Simulation summary

Formula	Symmetry	System	Method	Remark	Surface energy γ [J m⁻²]
TiCrO4(100)	#31	4.4 Å slab	WC	doubtful: it includes the strain energy of another functional's geometry	1.4